DFT results

PBEsol + Kubo-Greenwood gives vacancies created by randomly removing Ca atoms in calcium monosilicide (Cmcm, #63) (6.2 per 100 lattice sites, or 12% of the Ca sites, atoms at rest, averaged over directions) (remark: not checked against measurements; the host has few or slow carriers, so it may be off severalfold) a residual resistivity ρ<sub>0</sub> of 176 micro-ohm cm and a residual resistivity per unit defect concentration of 28 μΩ cm per % of sites.

r²SCAN + Kubo-Greenwood on PBEsol geometries gives antisite disorder in PdAl (P213) (long-range order parameter 0.00, where 1 is ordered and 0 random, atoms at rest, averaged over directions) (remark: not checked against measurements; the lattice partly rebuilt itself on relaxing; a cell changed shape, which a film might not allow) a residual resistivity ρ<sub>0</sub> of 116 micro-ohm cm.

r²SCAN + Kubo-Greenwood on PBEsol geometries predicts that FeSi<sub>2</sub> (amorphous) (melt-quenched, begun with parallel moments, atoms at rest, two spin channels in parallel) (remark: the same calculation in PBEsol missed its lab check on glasses; the cells have too few levels near the Fermi level for a sure extrapolation; spin mixing could raise it; the true value may be far higher, owing to localization; it may even be an insulator; such Si-rich glasses come out far too low; functionals differ widely on it; some moments ended antiparallel, which may not be the lowest order; this functional tends to overestimate metals' moments; a learned potential made the glass) has a residual resistivity of 1100 micro-ohm cm.

r²SCAN + Kubo-Greenwood on PBEsol geometries predicts that site-exchange disorder in iridium monosilicide (Pnma, #62) (long-range order parameter 0.50, where 1 is ordered and 0 random, atoms at rest, averaged over directions) (remark: not checked against measurements; the true value may be far higher, owing to localization; part may come from the host's own distortion; the lattice partly rebuilt itself on relaxing; a cell changed shape, which a film might not allow; not fully relaxed) has a residual resistivity ρ<sub>0</sub> of 325 micro-ohm cm.

PBEsol + Kubo-Greenwood predicts that vacancies created by randomly removing Si atoms in tungsten disilicide (I4/mmm, #139) (12.2 per 100 lattice sites, or 18% of the Si sites, atoms at rest, averaged over directions) (remark: not checked against measurements; the host has few or slow carriers, so it may be off severalfold; a cell changed shape, which a film might not allow) has a residual resistivity ρ<sub>0</sub> of 185 micro-ohm cm and a residual resistivity per unit defect concentration of 15 μΩ cm per % of sites.

PBEsol + Kubo-Greenwood predicts that W<sub>54</sub>Si<sub>36</sub>N<sub>10</sub> (amorphous) (melt-quenched, atoms at rest) (remark: the same calculation in r2SCAN missed its lab check on glasses; a learned potential made the glass) has a residual resistivity of 194 micro-ohm cm.

PBEsol + Kubo-Greenwood gives Ru<sub>80</sub>B<sub>20</sub> (amorphous) (melt-quenched, atoms at rest) (remark: the same calculation in r2SCAN missed its lab check on glasses; a learned potential made the glass) a residual resistivity of 101 micro-ohm cm.

LDA + Kubo-Greenwood on PBEsol geometries gives NbSi<sub>2</sub> (amorphous) (melt-quenched, atoms at rest) (remark: the same calculation in r2SCAN missed its lab check on glasses; such Si-rich glasses come out far too low; a learned potential made the glass) a residual resistivity of 201 micro-ohm cm.

PBEsol + Kubo-Greenwood gives randomly distributed substitutional Al on Zr sites in zirconium nitride (Fm-3m, #225) (2.9 per 100 lattice sites, or 6% of the Zr sites, atoms at rest, averaged over directions) (remark: not checked against measurements) a residual resistivity ρ<sub>0</sub> of 12.3 micro-ohm cm and a residual resistivity per unit defect concentration of 4.3 μΩ cm per % of sites.

r²SCAN + Kubo-Greenwood on PBEsol geometries gives vacancies created by randomly removing Co atoms in cobalt disilicide (Fm-3m, #225) (2.9 per 100 lattice sites, or 9% of the Co sites, atoms at rest, averaged over directions) (remark: not checked against measurements) a residual resistivity ρ<sub>0</sub> of 27.4 micro-ohm cm and a residual resistivity per unit defect concentration of 9.5 μΩ cm per % of sites.

LDA + Kubo-Greenwood on PBEsol geometries gives amorphous Mo65Al35 (melt-quenched, atoms at rest) (remark: the same calculation in r2SCAN missed its lab check on glasses; a learned potential made the glass) a residual resistivity of 152 micro-ohm cm.

r²SCAN + Kubo-Greenwood on PBEsol geometries gives Ta<sub>45</sub>Si<sub>30</sub>N<sub>25</sub> (amorphous) (melt-quenched, atoms at rest) (remark: this method missed its lab check on glasses; a learned potential made the glass) a residual resistivity of 228 micro-ohm cm.

r²SCAN + Kubo-Greenwood on PBEsol geometries gives randomly distributed substitutional Al on Ta sites in tantalum carbide (Fm-3m, #225) (12.0 per 100 lattice sites, or 24% of the Ta sites, atoms at rest, averaged over directions) (remark: not checked against measurements) a residual resistivity ρ<sub>0</sub> of 48.4 micro-ohm cm and a residual resistivity per unit defect concentration of 4.0 μΩ cm per % of sites.

r²SCAN + Kubo-Greenwood on PBEsol geometries predicts that amorphous Ir65P35 (melt-quenched, atoms at rest) (remark: this method missed its lab check on glasses; a learned potential made the glass) has a residual resistivity of 200 micro-ohm cm.

LDA + Kubo-Greenwood on PBEsol geometries gives randomly distributed substitutional Si on W sites in tungsten (Im-3m, #229) (6.0 per 100 lattice sites, atoms at rest, averaged over directions) (remark: not checked against measurements; spin-orbit coupling, which is left out, would probably raise it) a residual resistivity ρ<sub>0</sub> of 55.4 micro-ohm cm and a residual resistivity per unit defect concentration of 9.2 μΩ cm per % of sites.

r²SCAN + Kubo-Greenwood on PBEsol geometries predicts that randomly placed interstitial B atoms in Ti (P63/mmc) (12.0 per 100 lattice sites, atoms at rest, averaged over directions) (remark: not checked against measurements; the lattice partly rebuilt itself on relaxing; a cell changed shape, which a film might not allow) has a residual resistivity ρ<sub>0</sub> of 189 micro-ohm cm and a residual resistivity per unit defect concentration of 16 μΩ cm per % of sites.

LDA + Kubo-Greenwood on PBEsol geometries gives a random distribution of interstitial oxygen in ruthenium monosilicide (Pm-3m, #221) (6.1 per 100 lattice sites, atoms at rest, averaged over directions) (remark: not checked against measurements) a residual resistivity ρ<sub>0</sub> of 151 micro-ohm cm and a residual resistivity per unit defect concentration of 25 μΩ cm per % of sites.

LDA + Kubo-Greenwood on PBEsol geometries gives a random distribution of interstitial nitrogen in ruthenium (P6<sub>3</sub>/mmc, #194) (6.2 per 100 lattice sites, atoms at rest, averaged over directions) (remark: not checked against measurements) a residual resistivity ρ<sub>0</sub> of 32.0 micro-ohm cm and a residual resistivity per unit defect concentration of 5.1 μΩ cm per % of sites.

LDA + Kubo-Greenwood on PBEsol geometries gives a random distribution of interstitial carbon in nickel monosilicide (Pnma, #62) (12.0 per 100 lattice sites, begun on the site that a DFT search chose, atoms at rest, averaged over directions) (remark: not checked against measurements; the interstitials may not be on their most stable site; another site could change it twofold or more; a cell changed shape, which a film might not allow; not fully relaxed) a residual resistivity ρ<sub>0</sub> of 187 micro-ohm cm and a residual resistivity per unit defect concentration of 16 μΩ cm per % of sites.

PBEsol + Kubo-Greenwood predicts that randomly placed Cl atoms on N sites in TaN (Fm-3m) (2.9 per 100 lattice sites, or 6% of the N sites, atoms at rest, averaged over directions) (remark: not checked against measurements; may be somewhat high, as the method gives the perfect crystal a resistivity too; the perfect host distorts too; part may come from the host's own distortion) has a residual resistivity ρ<sub>0</sub> of 69.2 micro-ohm cm and a residual resistivity per unit defect concentration of 24 μΩ cm per % of sites.

PBEsol + Kubo-Greenwood gives randomly distributed substitutional Mo on Al sites in Mo<sub>3</sub>Al (Pm-3n, #223) (3.1 per 100 lattice sites, or 12% of the Al sites, atoms at rest, averaged over directions) (remark: not checked against measurements) a residual resistivity ρ<sub>0</sub> of 87.0 micro-ohm cm and a residual resistivity per unit defect concentration of 28 μΩ cm per % of sites.

PBEsol + Kubo-Greenwood gives Rh<sub>80</sub>N<sub>20</sub> (amorphous) (melt-quenched, atoms at rest) (remark: the same calculation in r2SCAN missed its lab check on glasses; some light atoms bonded to each other; a learned potential made the glass) a residual resistivity of 94.3 micro-ohm cm.

PBEsol + Kubo-Greenwood gives randomly placed interstitial O atoms in TiSi2 (Cmcm) (6.1 per 100 lattice sites, atoms at rest, averaged over directions) (remark: not checked against measurements) a residual resistivity ρ<sub>0</sub> of 142 micro-ohm cm and a residual resistivity per unit defect concentration of 23 μΩ cm per % of sites.

PBEsol + Kubo-Greenwood predicts that Cu<sub>65</sub>O<sub>35</sub> (amorphous) (melt-quenched, atoms at rest) (remark: the same calculation in r2SCAN missed its lab check on glasses; the true value may be far higher, owing to localization; a learned potential made the glass) has a residual resistivity of 599 micro-ohm cm.

LDA + Kubo-Greenwood on PBEsol geometries gives Ti<sub>54</sub>Si<sub>36</sub>N<sub>10</sub> (amorphous) (melt-quenched, atoms at rest) (remark: the same calculation in r2SCAN missed its lab check on glasses; a learned potential made the glass) a residual resistivity of 206 micro-ohm cm.

LDA + Kubo-Greenwood on PBEsol geometries predicts that a random distribution of interstitial boron in copper (Fm-3m, #225) (2.9 per 100 lattice sites, atoms at rest, averaged over directions) (remark: not checked against measurements) has a residual resistivity ρ<sub>0</sub> of 12.2 micro-ohm cm and a residual resistivity per unit defect concentration of 4.2 μΩ cm per % of sites.

r²SCAN + Kubo-Greenwood on PBEsol geometries gives randomly placed Al vacancies in Ni2Al3 (P-3m1) (12.0 per 100 lattice sites, or 20% of the Al sites, atoms at rest, averaged over directions) (remark: not checked against measurements; the lattice partly rebuilt itself on relaxing; a cell changed shape, which a film might not allow) a residual resistivity ρ<sub>0</sub> of 70.2 micro-ohm cm and a residual resistivity per unit defect concentration of 5.9 μΩ cm per % of sites.

r²SCAN + Kubo-Greenwood on PBEsol geometries gives a random distribution of interstitial nitrogen in molybdenum disilicide (I4/mmm, #139) (5.8 per 100 lattice sites, atoms at rest, averaged over directions) (remark: not checked against measurements; the extrapolation to zero broadening is over 20% unsure; the cells have too few levels near the Fermi level for a sure extrapolation; the true value may be far higher, owing to localization; the host has few or slow carriers, so it may be off severalfold) a residual resistivity ρ<sub>0</sub> of 480 micro-ohm cm and a residual resistivity per unit defect concentration of 82 μΩ cm per % of sites.

LDA + Kubo-Greenwood on PBEsol geometries predicts that randomly placed interstitial H atoms in Co (P63/mmc) (12.0 per 100 lattice sites, begun with parallel moments, atoms at rest, averaged over directions, two spin channels in parallel) (remark: not checked against measurements; the extrapolation to zero broadening is over 20% unsure; spin mixing could raise it; functionals differ widely on it) has a residual resistivity ρ<sub>0</sub> of 7.7 micro-ohm cm and a residual resistivity per unit defect concentration of 0.64 μΩ cm per % of sites.

LDA + Kubo-Greenwood on PBEsol geometries gives randomly placed interstitial N atoms in Al (Fm-3m) (2.9 per 100 lattice sites, atoms at rest, averaged over directions) (remark: not checked against measurements) a residual resistivity ρ<sub>0</sub> of 9.9 micro-ohm cm and a residual resistivity per unit defect concentration of 3.4 μΩ cm per % of sites.

LDA + Kubo-Greenwood on PBEsol geometries gives randomly distributed substitutional Al on Ru sites in ruthenium aluminide (Pm-3m, #221) (6.1 per 100 lattice sites, or 12% of the Ru sites, atoms at rest, averaged over directions) (remark: not checked against measurements) a residual resistivity ρ<sub>0</sub> of 57.0 micro-ohm cm and a residual resistivity per unit defect concentration of 9.3 μΩ cm per % of sites.

LDA + Kubo-Greenwood on PBEsol geometries predicts that randomly distributed substitutional Cu on Al sites in Cu<sub>3</sub>Al (Pmmn, #59) (6.2 per 100 lattice sites, or 25% of the Al sites, atoms at rest, averaged over directions) (remark: not checked against measurements) has a residual resistivity ρ<sub>0</sub> of 7.2 micro-ohm cm and a residual resistivity per unit defect concentration of 1.2 μΩ cm per % of sites.